* CdGaInO₄ (Imma, No. 74), at the lattice parameters of InGaZnO₄: hybrid DFT (HSE06) computed electronic band gap 3.19 eV